Computed values

Task: estimate the LDA result for the neutral nitrogen self-interstitial (N_i) in KH2N (No. 18) (simulation box of 32 atoms).
Answer: total magnetization of the cell 1 μ_B and largest local magnetic moment (spin contribution) 0.295 μ_B

Task: estimate the GGA-PBEsol result for a neutral interstitial copper atom (Cu_i) in CsNbP2O8 (No. 12) (simulation box of 36 atoms) (remark: doubtful).
Answer: total magnetization of the cell 1 μ_B

Task: estimate the r²SCAN result for zinc at the mercury position (Zn_Hg) in HgCrF6 (No. 148) (sublattice concentration 1/4).
Answer: total magnetization of the cell 8 μ_B and largest local magnetic moment (spin contribution) 1.724 μ_B

Q: What does GGA-PBEsol give for a neutral missing oxygen atom (V_O) (site 5 of 5) in K2N2O5 (No. 1) (simulation box of 54 atoms)?
A: The total magnetization of the cell is 2 μ_B and the largest local magnetic moment (spin contribution) is 0.604 μ_B.

Task: estimate the LDA result for rhenium at the titanium position (Re_Ti) in rutile titanium dioxide (No. 136) (sublattice concentration 1/16).
Answer: total magnetization of the cell 2.949 μ_B and largest local magnetic moment (spin contribution) 1.351 μ_B

Task: estimate the r²SCAN+D3(BJ) result for rhenium at the magnesium position (Re_Mg) in magnesium metasilicate post-perovskite (No. 63) (Re doping level: 16.7%).
Answer: total magnetization of the cell 1 μ_B and largest local magnetic moment (spin contribution) 0.604 μ_B

Q: What does GGA-PBEsol give for Pt substituting for Li (site 1 of 2) in Li2MgMnF6 (R3) (1 in 8)?
A: The total magnetization of the cell is 21 μ_B and the largest local magnetic moment (spin contribution) is 4.309 μ_B.

Q: What does r²SCAN give for neutral phosphorus on the sulfur site (P_S) in NaPdPS4 (No. 69) (simulation box of 28 atoms)?
A: The total magnetization of the cell is 1 μ_B and the largest local magnetic moment (spin contribution) is 0.289 μ_B.

Task: estimate the mBJ result for germanium at the nitrogen position (Ge_N) (site 2 of 2) in orthorhombic magnesium silicon nitride (sublattice concentration 1/16).
Answer: total magnetization of the cell 1 μ_B and largest local magnetic moment (spin contribution) 0.387 μ_B

Q: What does r²SCAN give for manganese at the copper position (Mn_Cu) in CuIn3As2Te2 (No. 115) (sublattice concentration 1/4) (remark: doubtful: the moment doesn't fit the electron count, so bands are partly filled on this k-mesh)?
A: The total magnetization of the cell is 4.75 μ_B and the largest local magnetic moment (spin contribution) is 4.444 μ_B.

Q: What does Hartree-Fock give for a neutral missing cadmium atom (V_Cd) in ilmenite cadmium metastannate (No. 148) (simulation box of 40 atoms)?
A: The total magnetization of the cell is 2 μ_B and the largest local magnetic moment (spin contribution) is 0.713 μ_B.

Q: What does GAM give for tin at the vanadium position (Sn_V) in Cs2AgVS4 (No. 70) (Sn doping level: 16.7%)?
A: The total magnetization of the cell is 0.992 μ_B and the largest local magnetic moment (spin contribution) is 0.069 μ_B.

Task: estimate the PBEsol+SOC result for phosphorus at the oxygen position (P_O) in anticotunnite lithium oxide (P doping level: 12.5%).
Answer: total magnetization of the cell 0.998 μ_B, largest local magnetic moment (spin contribution) 0.295 μ_B and max. abs. orbital moment on a single atom 0.003 μ_B

Task: estimate the r²SCAN result for manganese at the tungsten position (Mn_W) in tetragonal calcium tungstate (Mn doping level: 12.5%).
Answer: total magnetization of the cell 1 μ_B and largest local magnetic moment (spin contribution) 0.827 μ_B

Task: estimate the GGA-PBEsol result for a neutral missing bromine atom (V_Br) (3-fold site) in Rb2PoBr6 (No. 87) (simulation box of 36 atoms).
Answer: total magnetization of the cell 1 μ_B and largest local magnetic moment (spin contribution) 0.338 μ_B

Q: What does r²SCAN give for the neutral gallium self-interstitial (Ga_i) in GaBP2 (No. 26) (simulation box of 32 atoms)?
A: The total magnetization of the cell is 1 μ_B and the largest local magnetic moment (spin contribution) is 0.096 μ_B.

Q: What does OFR2 give for a neutral missing oxygen atom (Va_O) (site 5 of 5) in Ca2VMnO7 (No. 8) (simulation box of 33 atoms)?
A: The total magnetization of the cell is 8 μ_B and the largest local magnetic moment (spin contribution) is 2.541 μ_B.

Q: What does GGA-PBEsol give for rhenium at the hafnium position (Re_Hf) in tetragonal strontium hafnate (sublattice concentration 1/8)?
A: The total magnetization of the cell is 3 μ_B.

Q: What does mTASK give for a neutral As vacancy (site 3 of 3) in Al7P3As3Sb (Imm2) (28-atom cell) (remark: doubtful: the moment doesn't fit the electron count, so bands are partly filled on this k-mesh)?
A: The total magnetization of the cell is 0.625 μ_B and the largest local magnetic moment (spin contribution) is 0.068 μ_B.

Q: What does GGA-PBEsol give for iron at the scandium position (Fe_Sc) in thortveitite (scandium disilicate) (sublattice concentration 1/8)?
A: The total magnetization of the cell is 5 μ_B and the largest local magnetic moment (spin contribution) is 3.954 μ_B.

Q: What does r²SCAN+D3(BJ) give for a neutral missing indium atom (V_In) (site 2 of 7) in ordered In0.875Ga0.125Se0.5S0.5 (No. 1) (simulation box of 32 atoms) (remark: doubtful: the moment doesn't fit the electron count, so bands are partly filled on this k-mesh)?
A: The total magnetization of the cell is 0.777 μ_B and the largest local magnetic moment (spin contribution) is 0.133 μ_B.

Q: What does r²SCAN+rVV10 give for a neutral missing lead atom (V_Pb) in RbPbAs (No. 186) (simulation box of 24 atoms) (remark: doubtful: the moment doesn't fit the electron count, so bands are partly filled on this k-mesh)?
A: The total magnetization of the cell is 1.333 μ_B and the largest local magnetic moment (spin contribution) is 0.317 μ_B.

Task: estimate the r²SCAN result for Br substituting for O (site 1 of 2) in FeSO4F (C2/c) (1 in 16) (remark: not the ground state).
Answer: total magnetization of the cell 19 μ_B and largest local magnetic moment (spin contribution) 4.019 μ_B

Task: estimate the vdW-DF2 result for Bi substituting for Hf in BaB2HfO6 (R-3) (1 in 4).
Answer: total magnetization of the cell 0.999 μ_B and largest local magnetic moment (spin contribution) 0.158 μ_B